First-principles data

Compound; Method; Specific interface energy γ_i [J/m²]
TaCo3 on GaN(000-1); r2SCAN meta-GGA; 2.01
GaN (0001) contacted by CoIn₂; r2SCAN meta-GGA; 1.19
c-BN (110) contacted by MoN; r2SCAN meta-GGA; 2.22
AlGaAs₂ (001) contacted by AuGa₂; r2SCAN meta-GGA; 0.67
AlGaAs₂ (001) contacted by Hf; r2SCAN meta-GGA; -0.48
Ga₂AsSb (001) contacted by PtIn₂; r2SCAN meta-GGA; 0.70
4H-SiC (000-1) contacted by YRh₅; r2SCAN meta-GGA; -0.56
AlGaSb₂ (001) contacted by ScSi; r2SCAN meta-GGA; 0.17
CdZnTe₂ (110) contacted by Co; r2SCAN meta-GGA; 1.63
AlN (10-10) contacted by PtIn₂; r2SCAN meta-GGA; 2.20
CdZnTe₂ (001) contacted by ZrPt₃; r2SCAN meta-GGA; 1.27
β-Ga₂O₃ (100) contacted by NbN; r2SCAN meta-GGA; 0.02
AlGaAs₂ (001) contacted by MoN; r2SCAN meta-GGA; -0.20
W on InAlAs2(001); r2SCAN meta-GGA; 2.10
Yb3Ge5 on Ga2AsP(110); r2SCAN meta-GGA; -0.16
Zn on InGaP2(001); r2SCAN meta-GGA; 0.31